Computed values

Ga$_{2}$Al$_{3}$P$_{3}$As$_{2}$ (space group #44) by PET-MAD-S 1.6 (machine-learned potential) (remark: without LO-TO splitting) => maximum zone-center phonon frequency (no LO-TO splitting) 427 cm-1
Be$_{2}$Cd$_{2}$HgTe$_{5}$ (space group #160) by PET-OMAD-S (machine-learned potential) (remark: without LO-TO splitting) => maximum zone-center phonon frequency (no LO-TO splitting) 480 cm-1
InGaSb$_{2}$ (space group #156) by SevenNet-l3i5 (machine-learned potential) (remark: without LO-TO splitting) => maximum zone-center phonon frequency (no LO-TO splitting) 177 cm-1
Sn$_{3}$STe$_{2}$ (space group #164) by MACE-MPA-0 (machine-learned potential) (remark: without LO-TO splitting) => maximum zone-center phonon frequency (no LO-TO splitting) 182 cm-1
TaNbN$_{2}$ (space group #187) by DFT (PBE) (remark: without LO-TO splitting) => maximum zone-center phonon frequency (no LO-TO splitting) 640 cm-1
InNbP2Br2 (space group Pm) by PBE+D3(BJ) (remark: without LO-TO splitting) => maximum zone-center phonon frequency (no LO-TO splitting) 398 cm-1
NiCuAl$_{3}$ (space group #156) by DFT (PBE) (remark: without LO-TO splitting) => maximum zone-center phonon frequency (no LO-TO splitting) 373 cm-1
In3Ga2P2As3 (space group R3m) by DFT (PBEsol) (remark: without LO-TO splitting) => maximum zone-center phonon frequency (no LO-TO splitting) 327 cm-1
CsTlClI (space group P4mm) by PET-OMat-S+D3(BJ) (machine-learned potential) (remark: without LO-TO splitting) => maximum zone-center phonon frequency (no LO-TO splitting) 111 cm-1
InCu3O2 (space group R-3m) by SevenNet-0 (machine-learned potential) (remark: doubtful: it relaxed to a cell whose proportions differ from the given one's by over 8%; without LO-TO splitting) => maximum zone-center phonon frequency (no LO-TO splitting) 571 cm-1
EuGaAl$_{2}$As (space group #156) by MACE-MPA-0 (machine-learned potential) (remark: without LO-TO splitting) => maximum zone-center phonon frequency (no LO-TO splitting) 270 cm-1
Ta$_{2}$VC$_{3}$ (space group #71) by DFT (PBEsol) (remark: without LO-TO splitting) => maximum zone-center phonon frequency (no LO-TO splitting) 708 cm-1
CrTiHfN$_{3}$ (space group #107) by PET-OMat-S (machine-learned potential) (remark: without LO-TO splitting) => maximum zone-center phonon frequency (no LO-TO splitting) 631 cm-1
RhCo$_{2}$ (space group #71) by MACE-MPA-0 (machine-learned potential) (remark: without LO-TO splitting) => maximum zone-center phonon frequency (no LO-TO splitting) 212 cm-1
HfWO$_{4}$ (space group #4) by DFT (PBEsol) (remark: without LO-TO splitting) => maximum zone-center phonon frequency (no LO-TO splitting) 758 cm-1
CoNiCu$_{2}$ (space group #47) by MACE-MPA-0 (machine-learned potential) (remark: without LO-TO splitting) => maximum zone-center phonon frequency (no LO-TO splitting) 249 cm-1
Hg$_{4}$ZnS$_{5}$ (space group #160) by MACE-MPA-0 (machine-learned potential) (remark: without LO-TO splitting) => maximum zone-center phonon frequency (no LO-TO splitting) 287 cm-1
HfTiN$_{2}$ (space group #59) by DFT (PBE) (remark: without LO-TO splitting) => maximum zone-center phonon frequency (no LO-TO splitting) 658 cm-1
CrZrN$_{2}$ (space group #123) by MACE-MPA-0 (machine-learned potential) (remark: without LO-TO splitting) => maximum zone-center phonon frequency (no LO-TO splitting) 485 cm-1
BiSbBr$_{6}$ (space group #146) by PBE+D3(BJ) (remark: without LO-TO splitting) => maximum zone-center phonon frequency (no LO-TO splitting) 180 cm-1
MgZnSe$_{2}$ (space group #186) by SevenNet-l3i5 (machine-learned potential) (remark: without LO-TO splitting) => maximum zone-center phonon frequency (no LO-TO splitting) 307 cm-1
ScSbSeTe$_{2}$ (space group #160) by PET-OMAD-S+D3(BJ) (machine-learned potential) (remark: without LO-TO splitting) => maximum zone-center phonon frequency (no LO-TO splitting) 261 cm-1
CrMoCN (space group #156) by DFT (PBE) (remark: doubtful; without LO-TO splitting) => maximum zone-center phonon frequency (no LO-TO splitting) 689 cm-1
ZrTiPt2Si2 (space group Pmn21) by PET-OMat-S (machine-learned potential) (remark: without LO-TO splitting) => maximum zone-center phonon frequency (no LO-TO splitting) 404 cm-1